First-principles data

crystal & case & method & remark & result \\
\hline
an extra H atom in amorphous W4N & in one cell, at the most stable site, with nearby atoms W 1.89, W 1.90, W 1.94 Å away & DFT-r2SCAN & a learned potential made the glass & vibrational frequency of H in the fixed host (lowest of three modes) 602 cm⁻¹; vibrational frequency of H in the fixed host (middle of three modes) 1274 cm⁻¹; vibrational frequency of H in the fixed host (highest of three modes) 1343 cm⁻¹ \\
subsurface interstitial H under the N-terminated ε-TaN(10-11) surface & adsorbate density 9.5 H nm⁻² (8/cell), lowest-energy position of the weakest-bound atom for depths from 2.15 to 4.3 Å, remaining adsorbates on the surface & rev-vdW-DF2 & - & vibrational frequency of H in the fixed host (lowest of three modes) 1172 cm⁻¹; vibrational frequency of H in the fixed host (middle of three modes) 1209 cm⁻¹; vibrational frequency of H in the fixed host (highest of three modes) 1475 cm⁻¹ \\
interstitial H in the subsurface of Al-terminated NiAl(100) & adsorbate density 10.6 H nm⁻² (7/cell), lowest-energy position of the weakest-bound atom for depths from 2.15 to 4.3 Å, remaining adsorbates on the surface & rev-vdW-DF2 & - & vibrational frequency of H in the fixed host (lowest of three modes) 652 cm⁻¹; vibrational frequency of H in the fixed host (middle of three modes) 685 cm⁻¹; vibrational frequency of H in the fixed host (highest of three modes) 1583 cm⁻¹ \\
subsurface interstitial H under the Co/Si-terminated CoSi2(110) surface & the most weakly bound atom of an adsorbed layer of 9.9 H atoms/nm² (8 per cell), with the others left on the surface, most stable site 2.15 to 4.3 Å deep & rev-vdW-DF2 & - & vibrational frequency of H in the fixed host (lowest of three modes) 616 cm⁻¹; vibrational frequency of H in the fixed host (middle of three modes) 640 cm⁻¹; vibrational frequency of H in the fixed host (highest of three modes) 2019 cm⁻¹ \\
transition state for H penetration into the Cu(100) surface & θ_H = 10.2 nm⁻² (6 atoms/cell), least-bound adatom between its lowest on-surface minimum and its lowest subsurface minimum at depth ≤ 2.15 Å, rest of the adlayer still adsorbed & rev-vdW-DF2 & rough, as the saddle is mainly a motion of other atoms; the saddle leads to a state with another adatom moved & vibrational frequency of H in the fixed host (lower of two modes across the path) 474 cm⁻¹; vibrational frequency of H in the fixed host (higher of two modes across the path) 757 cm⁻¹ \\
atomic H on the Si-terminated C49-TiSi2(021) surface & axes a < c < b, the most weakly bound atom of an adsorbed layer of 9.8 H atoms/nm² (8 per cell), with the others left on the surface, most stable site & rev-vdW-DF2 & the real surface would probably be partly covered by its own adatoms & vibrational frequency of H in the fixed host (lowest of three modes) 600 cm⁻¹; vibrational frequency of H in the fixed host (middle of three modes) 1014 cm⁻¹; vibrational frequency of H in the fixed host (highest of three modes) 1395 cm⁻¹ \\